DFT results

r²SCAN + spin-orbit coupling run on Sr2Sn(OH)8 (space group #14) finished: valence-band spin splitting = 0.00 meV, VB spin-splitting coefficient α = 0.00 eV Å, spin-orbit-induced spin splitting in the conduction band = 0.00 meV, SOC-induced spin-splitting parameter α (conduction band) = 0.00 eV Å
r2SCAN run on Y3NbO7 (space group P-1) finished: n(Y 4d) per atom summed over filled states = 1.1, normalized first moment of the occupied Y 4d projected density of states about the VBM = -2.30 eV, n(Nb 4d) per atom summed over filled states = 2.5, normalized first moment of the occupied Nb 4d projected density of states about the VBM = -3.74 eV, n(O 2p) per atom summed over filled states = 4.9, normalized first moment of the occupied O 2p projected density of states about the VBM = -1.87 eV
r2SCAN run on Ta4Co5As5 (space group #82) finished: minimum Ta–Co interatomic distance = 2.38 angstrom, minimum Co–As interatomic distance = 2.39 angstrom
r2SCAN run on BaLaMg10 (space group #47) finished: worst-axis resistivity scaling figure of merit ρ0 × λ = 28.5 ×10⁻¹⁶ Ω m²
r2SCAN run on HfAl8 (space group #139) finished: theoretical band-gap energy (incl. SOC) = 0.00 eV
r2SCAN run on Ta5Fe4P4 (space group #87) finished: N(EF) including spin-orbit coupling = 0.48 per eV per atom, cohesive energy Ec including the spin-orbit interaction = 6.02 eV atom⁻¹
r2SCAN run on PbMgF4 (space group #36) finished: avg. Bader vol. (Pb) = 20.5 Å3, avg. Bader vol. (Mg) = 4.4 Å3, avg. Bader vol. (F) = 14.0 Å3
r²SCAN+U+rVV10 run on Cs2LiMoCl6 (space group R-3m) finished: convex hull distance ΔE_hull = 0.0 meV per atom, crystallographic density Dx = 3.62 g/cm³
r2SCAN run on YZr2N3 (space group #164) finished: unscreened Drude plasma energy = 6.19 eV, smallest principal Drude plasma energy ħω_p = 5.40 eV, energy of the lowest plasmon mode = 2.62 eV, width of the transparent region above the plasmon frequency = 0.11 eV, −ε′/ε″ (633 nm) = 4.2, solar energy absorption of an opaque layer = 24 %
r²SCAN+rVV10 run on SmYGeI2 (space group #156) finished: cell volume per atom = 33.3 Å³/atom
r2SCAN run on Cu4AuZn8 (space group #139) finished: real part of the dielectric function at 633 nm = -24, imaginary part of the relative permittivity at 633 nm = 34
r2SCAN run on Ba5Ge3 (space group #130) finished: modulus of rigidity = 14.7 GPa, elastic modulus = 37.0 GPa, Poisson's coefficient ν = 0.26, crystallographic density Dx = 4.91 g/cm³, K = 25.4 GPa, universal anisotropy index A^U = 0.17
r²SCAN+rVV10 shifted to the HSE06 gap run on NaSn2Cl5 (space group #58) finished: zero-frequency electronic refractive index = 2.05, ε_inf = 4.20, 589 nm refractive index = 2.13, Δn(λ → ∞) = 0.083, birefringence at 589 nm = 0.104, Abbe value = 17
r²SCAN+rVV10 run on Mg3HgSe4 (space group #215) finished: linear pressure coefficient of Eg = 56.3 meV/GPa, theoretical hydrostatic deformation potential of the gap (dE_g/dlnV) = -2.88 eV, theoretical derivative of the smallest direct gap with respect to ln V = -2.88 eV, K = 51.1 GPa
r2SCAN run on La2AuN (space group Cmcm) finished: bulk modulus K = 85 GPa
r2SCAN run on La2RhIrAs2O2 (space group #115) finished: N(EF) including spin-orbit coupling = 0.38 per eV per atom